DFT results

bixbyite indium oxide in Ia-3, oxygen–gallium complex (O_i–Ga_In), in its lowest form at each charge by hybrid DFT (HSE06) (remark: the supercell may bias an open shell's anisotropy; not checked against measurements) -> (+1/0) charge transition level above the VBM at -1.5% hydrostatic volume change 1.081 eV, (+1/0) charge transition level above the VBM at +1.5% hydrostatic volume change 1.139 eV, charge transition level ε(+1/0) relative to the VBM at -2% biaxial strain in the (001) plane, most favorable defect orientation 1.060 eV, charge transition level ε(+1/0) relative to the VBM at +2% biaxial strain in the (001) plane, most favorable defect orientation 1.131 eV, ε(+1/0) − E_VBM for the lowest-energy orientation under [110] uniaxial stress at -1% strain 1.110 eV, ε(+1/0) − E_VBM for the lowest-energy orientation under [110] uniaxial stress at +1% strain 1.128 eV
cubic gallium arsenide, beryllium–arsenic complex (Be_Ga–As_Ga), in its lowest form at each charge by hybrid DFT (HSE06) -> (+1/0) charge transition level above the VBM at -1.5% hydrostatic volume change 0.730 eV, (+1/0) charge transition level above the VBM at +1.5% hydrostatic volume change 0.697 eV, charge transition level ε(+1/0) relative to the VBM at -2% biaxial strain in the (001) plane, most favorable defect orientation 0.659 eV, charge transition level ε(+1/0) relative to the VBM at +2% biaxial strain in the (001) plane, most favorable defect orientation 0.547 eV, ε(+1/0) − E_VBM for the lowest-energy orientation under [110] uniaxial stress at -1% strain 0.653 eV, ε(+1/0) − E_VBM for the lowest-energy orientation under [110] uniaxial stress at +1% strain 0.664 eV
C in Fd-3m, S on C's site next to a vacancy of C, in its lowest form at each charge by hybrid DFT (HSE06) -> (-1/-2) charge transition level above the VBM at -1.5% hydrostatic volume change 4.753 eV, (-1/-2) charge transition level above the VBM at +1.5% hydrostatic volume change 4.604 eV, charge transition level ε(-1/-2) relative to the VBM at -2% biaxial strain in the (001) plane, most favorable defect orientation 4.707 eV, charge transition level ε(-1/-2) relative to the VBM at +2% biaxial strain in the (001) plane, most favorable defect orientation 4.247 eV, ε(-1/-2) − E_VBM for the lowest-energy orientation under [110] uniaxial stress at -1% strain 4.713 eV, ε(-1/-2) − E_VBM for the lowest-energy orientation under [110] uniaxial stress at +1% strain 4.609 eV
zircon-type hafnium silicate, titanium–boron complex (Ti_Hf–B_Si), in its lowest form at each charge by hybrid DFT (HSE06) (remark: the pair may not be bound; the supercell may bias an open shell's anisotropy; not checked against measurements) -> (-2/-3) charge transition level above the VBM at -1.5% hydrostatic volume change 6.637 eV, (-2/-3) charge transition level above the VBM at +1.5% hydrostatic volume change 6.304 eV, ε(-2/-3) − E_VBM at -2% biaxial (001) strain 6.687 eV, ε(-2/-3) − E_VBM at +2% biaxial (001) strain 6.249 eV, ε(-2/-3) − E_VBM for the lowest-energy orientation under [100] uniaxial stress at -1% strain 6.509 eV, ε(-2/-3) − E_VBM for the lowest-energy orientation under [100] uniaxial stress at +1% strain 6.405 eV
4H-silicon carbide, scandium–chlorine complex (Sc_Si–Cl_C), in its lowest form at each charge by hybrid DFT (HSE06) (remark: not checked against measurements) -> (+2/+1) charge transition level above the VBM at -1.5% hydrostatic volume change 2.202 eV, (+2/+1) charge transition level above the VBM at +1.5% hydrostatic volume change 2.146 eV, ε(+2/+1) − E_VBM at -2% biaxial (001) strain 2.143 eV, ε(+2/+1) − E_VBM at +2% biaxial (001) strain 1.998 eV, ε(+2/+1) − E_VBM for the lowest-energy orientation under [100] uniaxial stress at -1% strain 2.108 eV, ε(+2/+1) − E_VBM for the lowest-energy orientation under [100] uniaxial stress at +1% strain 2.116 eV
ordered Hf0.5Zr0.5O2 in Pc, vacancy–yttrium complex (V_O–Y_Hf), an ordered alloy, in its lowest form at each charge by hybrid DFT (HSE06) (remark: the supercell may bias an open shell's anisotropy; its two charges lie on unlike sites or axes; not checked against measurements) -> (0/-1) charge transition level above the VBM at -1.5% hydrostatic volume change 4.342 eV, (0/-1) charge transition level above the VBM at +1.5% hydrostatic volume change 4.317 eV, ε(0/-1) − E_VBM at -2% biaxial (001) strain 4.400 eV, ε(0/-1) − E_VBM at +2% biaxial (001) strain 4.254 eV, (0/-1) charge transition level above the VBM at -1% strain under uniaxial stress along [100] 4.311 eV, (0/-1) charge transition level above the VBM at +1% strain under uniaxial stress along [100] 4.345 eV
alpha-alumina, hafnium–carbon complex (Hf_Al–C_O), in its lowest form at each charge by hybrid DFT (HSE06) (remark: the supercell may bias an open shell's anisotropy; not checked against measurements) -> (0/-1) charge transition level above the VBM at -1.5% hydrostatic volume change 4.641 eV, (0/-1) charge transition level above the VBM at +1.5% hydrostatic volume change 4.543 eV, ε(0/-1) − E_VBM at -2% biaxial (001) strain 4.675 eV, ε(0/-1) − E_VBM at +2% biaxial (001) strain 4.303 eV, ε(0/-1) − E_VBM for the lowest-energy orientation under [100] uniaxial stress at -1% strain 4.600 eV, ε(0/-1) − E_VBM for the lowest-energy orientation under [100] uniaxial stress at +1% strain 4.535 eV
c-boron nitride, oxygen–carbon complex (O_N–C_B), in its lowest form at each charge by hybrid DFT (HSE06) (remark: a charge isn't stable at this strain; not checked against measurements) -> (0/-1) charge transition level above the VBM at -1.5% hydrostatic volume change 5.925 eV, charge transition level ε(0/-1) relative to the VBM at -2% biaxial strain in the (001) plane, most favorable defect orientation 5.581 eV